cyclo[C(C(C)(CH₃))CHCC(CH₂)CHCH](ads) + O(ads) → cyclo[C(C(C)(CH₃))CCC(CH₂)CHCH](ads) + OH(ads) on Ru(0001) was studied in r2SCAN+rVV10//rev-vdW-DF2 (remark: the same calculation in rev-vdW-DF2 missed its lab check; the barrier may be too low, as DFT didn't follow the whole path), where its reaction barrier referenced to the separately adsorbed reactants equals 1.88 eV.

the reaction MoF* + H* → Mo* + HF* on Mo(110) was studied in r2SCAN+rVV10//rev-vdW-DF2 (remark: the same calculation in rev-vdW-DF2 missed its lab check; the saddle is only one stage's, and another may be higher; DFT didn't follow the whole path), where its reaction barrier referenced to the separately adsorbed reactants equals 2.04 eV.